DFT results

formula & case & theory & remark & log10[uptake rate on W(110) / uptake rate on SiO$_2$] at 150 °C & log10[uptake rate on W(110) / uptake rate on SiO$_2$] at 250 °C & log10[uptake rate on W(110) / uptake rate on SiO$_2$] at 350 °C \\
\hline
clean tungsten (110) versus OH-terminated amorphous SiO$_2$ (4.1 OH/nm²) & initial uptake of (cyclopentadienyl)tris(dimethylamido)hafnium after the inhibitor 1-hexyne (100 Pa; a layer with a one-molecule gap in each cell wherever it stays), partial pressure of the precursor: 10 Pa & transition-state theory on r2SCAN+rVV10 (no better than guessing on published processes) & this method missed its lab check on sticking probabilities; first steps on ideal surfaces, not a film's selectivity; one patch of a glass that a learned potential made; the slab has a lower form; this approach missed its lab check on selectivity; uptake on W(110) is rough & -31.1 & -27.3 & -24.6 \\